{"formula": "cubic BAs", "sg": "F-43m", "case": "B 1s core level, reference: ZrB2, in space group 191", "xc": "r²SCAN", "binding energy from the valence band top [eV]": 188.35, "binding energy shift [eV]": 0.45, "initial state part of the shift [eV]": 0.37, "screening part of the shift [eV]": 0.08}
{"formula": "Hf2ZrN4", "sg": "Cmcm", "case": "N 1s core level", "xc": "HSE06", "binding energy from the valence band top [eV]": 394.43}
{"formula": "3R β-CuSCN", "sg": "R3m", "case": "Cu 2p3/2", "xc": "HSE06", "binding energy from the valence band top [eV]": 930.01}
{"formula": "delafossite CuInO₂", "sg": "R3̄m", "case": "Cu 2p, reference: copper, in space group 225", "xc": "r²SCAN", "binding energy from the valence band top [eV]": 932.12, "binding energy shift [eV]": -0.58, "initial state part of the shift [eV]": -1.75, "screening part of the shift [eV]": 1.17}
{"formula": "orthorhombic Sc₂SeS₂", "sg": "Immm", "case": "S 2p3/2", "xc": "HSE06", "binding energy from the valence band top [eV]": 159.98}
{"formula": "Ba5Y8Mn4O21", "sg": "I4/m", "case": "Ba 3d5/2 core level", "xc": "r2SCAN+U", "binding energy from the valence band top [eV]": 778.64}
{"formula": "vysotskite (PdS)", "sg": "P42/m", "case": "Pd 3d core level, reference: palladium, in space group 225", "xc": "r²SCAN", "binding energy from the valence band top [eV]": 336.11, "binding energy shift [eV]": 1.03, "initial state part of the shift [eV]": 0.11, "screening part of the shift [eV]": 0.92}
{"formula": "monoclinic gallium telluride (Ga₂Te₃)", "sg": "Cc", "case": "Te 3d, reference: NiTe2, in space group 164", "xc": "r²SCAN", "binding energy from the valence band top [eV]": 572.68, "binding energy shift [eV]": 0.06, "initial state part of the shift [eV]": -0.77, "screening part of the shift [eV]": 0.83}
{"formula": "cubic ordered AlSb₀.₁₂₅As₀.₈₇₅", "sg": "F4̄3m", "case": "Sb 3d, reference: antimony, in space group 166", "xc": "r²SCAN", "binding energy from the valence band top [eV]": 526.86, "binding energy shift [eV]": -1.34, "initial state part of the shift [eV]": -2.04, "screening part of the shift [eV]": 0.70}
{"formula": "hexagonal InGaO3", "sg": "P63/mmc", "case": "In 3d5/2 core level", "xc": "HSE06", "binding energy from the valence band top [eV]": 439.18}
{"formula": "orthorhombic cesium sodium tin oxide (CsNaSnO₃)", "sg": "Cmcm", "case": "Cs 3d, reference: caesium, in space group 229", "xc": "r²SCAN", "binding energy from the valence band top [eV]": 723.27, "binding energy shift [eV]": -3.33, "initial state part of the shift [eV]": -4.52, "screening part of the shift [eV]": 1.19}
{"formula": "M-GdNbO₄", "case": "Nb 3d5/2", "xc": "HSE06", "binding energy from the valence band top [eV]": 202.75}
{"formula": "tetragonal silver mercury aluminum selenide (AgHg₂AlSe₄)", "sg": "I4̄2m", "case": "Hg 4f7/2", "xc": "HSE06", "binding energy from the valence band top [eV]": 98.12}
{"formula": "stannite Cu₂CdSnS₄", "sg": "I4̄2m", "case": "Cd 3d5/2", "xc": "HSE06", "binding energy from the valence band top [eV]": 402.37}
{"formula": "Ca3Ti2O7", "sg": "Cmc21", "case": "Ca 2p core level, reference: calcium, in space group 225", "xc": "r²SCAN", "binding energy from the valence band top [eV]": 343.79, "binding energy shift [eV]": -2.41, "initial state part of the shift [eV]": -4.76, "screening part of the shift [eV]": 2.35}
{"formula": "monoclinic barium tin oxide (Ba₂Sn₃O₈)", "sg": "C2/m", "case": "O 1s", "xc": "HSE06", "binding energy from the valence band top [eV]": 526.52}
{"formula": "orthorhombic strontium tin oxide (Sr₂SnO₄)", "sg": "Cmce", "case": "Sn 3d, reference: white tin, in space group 141", "xc": "r²SCAN", "binding energy from the valence band top [eV]": 484.05, "binding energy shift [eV]": -0.85, "initial state part of the shift [eV]": -2.69, "screening part of the shift [eV]": 1.84}
{"formula": "tetragonal barium strontium titanium oxide (Ba₃SrTi₄O₁₂)", "sg": "I4mm", "case": "Sr 3d5/2", "xc": "HSE06", "binding energy from the valence band top [eV]": 129.90}
{"formula": "cubic ordered ZnTe₀.₇₅Se₀.₂₅", "sg": "P4̄3m", "case": "Te 3d5/2", "xc": "HSE06", "binding energy from the valence band top [eV]": 569.04}
{"formula": "monoclinic ordered In₀.₇₅Ga₀.₂₅N", "sg": "Cm", "case": "N 1s", "xc": "HSE06", "binding energy from the valence band top [eV]": 394.51}
{"formula": "tetragonal barium titanium oxide (Ba₃TiO₅)", "sg": "I4/mcm", "case": "O 1s", "xc": "HSE06", "binding energy from the valence band top [eV]": 527.05}
{"formula": "AgCu2AsS4", "sg": "I-42m", "case": "S 2p3/2 core level", "xc": "HSE06", "binding energy from the valence band top [eV]": 161.46}
{"formula": "monoclinic SiS₂", "sg": "P2₁/c", "case": "Si 2p, reference: silicon, in space group 227", "xc": "r²SCAN", "binding energy from the valence band top [eV]": 100.10, "binding energy shift [eV]": 1.31, "initial state part of the shift [eV]": 0.48, "screening part of the shift [eV]": 0.84}
{"formula": "trigonal barium silver sulfide (BaAg₂S₂)", "sg": "P3̄m1", "case": "Ag 3d5/2", "xc": "HSE06", "binding energy from the valence band top [eV]": 365.15}
{"formula": "hexagonal ordered W₀.₂₅Mo₀.₇₅Se₂", "sg": "P6̄m2", "case": "Mo 3d, reference: molybdenum, in space group 229", "xc": "r²SCAN", "binding energy from the valence band top [eV]": 228.28, "binding energy shift [eV]": 0.38, "initial state part of the shift [eV]": 0.25, "screening part of the shift [eV]": 0.13}
{"formula": "monoclinic silver cadmium indium sulfide (AgCdInS₃)", "sg": "Cm", "case": "Ag 3d5/2", "xc": "HSE06", "binding energy from the valence band top [eV]": 364.92}
{"formula": "CoTiF6", "sg": "R-3", "case": "F 1s core level", "xc": "r2SCAN+U", "binding energy from the valence band top [eV]": 683.13}
{"formula": "tetragonal ordered Ge₀.₂₅Si₀.₇₅", "sg": "P4̄m2", "case": "Ge 3d5/2", "xc": "HSE06", "binding energy from the valence band top [eV]": 28.57}
{"formula": "rhombohedral strontium iridium oxide (Sr₄IrO₆)", "sg": "R3̄c", "case": "Sr 3d5/2", "xc": "HSE06", "binding energy from the valence band top [eV]": 130.68}
{"formula": "monoclinic Sr₆Se₅S", "sg": "C2/m", "case": "Sr 3d, reference: strontium, in space group 225", "xc": "r²SCAN", "binding energy from the valence band top [eV]": 132.38, "binding energy shift [eV]": -1.82, "initial state part of the shift [eV]": -3.08, "screening part of the shift [eV]": 1.26}
{"formula": "cation-ordered rocksalt Li₃NbO₄", "case": "O 1s", "xc": "HSE06", "binding energy from the valence band top [eV]": 526.33}
{"formula": "BaTiO3", "sg": "Amm2", "case": "Ti 2p core level, reference: titanium, in space group 194", "xc": "r²SCAN", "binding energy from the valence band top [eV]": 455.34, "binding energy shift [eV]": 1.54, "initial state part of the shift [eV]": -0.23, "screening part of the shift [eV]": 1.78}